amorphous HfO2 after 7.5 per nm² O-to-2 F replacements on the bare surface, recoil ejection of HfF5 from the surface, outward-normal kick to the whole HfF5 group incl. shared ligands, 2 Hf-F and 4 F-Hf bonds to the surface, Hf 1.82 Å below the highest atom, 1.19 nm² cell, 0 K / r2SCAN molecular dynamics (remark: not checked against measurements; a learned potential made the glass) / estimated asymptotic outward kinetic energy of HfF5 for an initial recoil energy of 16.67 eV 0.36 eV / estimated asymptotic outward kinetic energy of HfF5 for an initial recoil energy of 20.61 eV 5.83 eV